First-principles data

Calculations on decohesion between adjacent (100) planes in hafnium oxide (HfO2) (space group Pca2_1, no. 29) (polar orthorhombic structure, axes b < c < a, cut between atomic planes 0.17 Å apart, with O outermost on both sides) with r²SCAN (remark: on a k-mesh that may miss the band edges) yield a calculated band gap (at a rigid opening of 1.05 Å) of 3.86 eV, a calculated band gap (at a rigid opening of 1.4 Å) of 3.71 eV, a calculated band gap (at a rigid opening of 1.9 Å) of 3.51 eV, a calculated band gap (at a rigid opening of 2.6 Å) of 3.41 eV and a calculated band gap (at a rigid opening of 3.6 Å) of 3.38 eV. With r²SCAN, we obtain for indium arsenide (InAs) (space group F-43m, no. 216) (in shear on (111) along [-1-12], other stresses relaxed) (remark: on a k-mesh that may miss the band edges) a calculated band gap (at 0% shear strain) of 0.00 eV, a calculated band gap (at 1.4% shear strain) of 0.00 eV, a calculated band gap (at 3.5% shear strain) of 0.00 eV, a calculated band gap (at 7% shear strain) of 0.00 eV, a calculated band gap (at 10.5% shear strain) of 0.00 eV and a calculated band gap (at 14% shear strain) of 0.00 eV. Calculations on cadmium sulfide (CdS) (space group F-43m, no. 216) (in shear on (111) along [11-2], other stresses relaxed) with r²SCAN (remark: on a k-mesh that may miss the band edges) yield a calculated band gap (at 0% shear strain) of 1.54 eV, a calculated band gap (at 1.4% shear strain) of 1.51 eV, a calculated band gap (at 3.5% shear strain) of 1.47 eV, a calculated band gap (at 7% shear strain) of 1.42 eV, a calculated band gap (at 10.5% shear strain) of 1.37 eV and a calculated band gap (at 14% shear strain) of 1.33 eV. Measurements on InP (zincblende, F-43m) find a band gap of 1.34 eV (298 K, direct). With r²SCAN, we obtain for indium phosphide (InP) (space group P6_3mc, no. 186) (wurtzite structure) (remark: on a k-mesh that may miss the band edges) a calculated band gap of 1.09 eV.